DFT results

At the r²SCAN level, Zr4CuAu in #123 shows a Fermi-level density of states of 0.58 per eV per atom.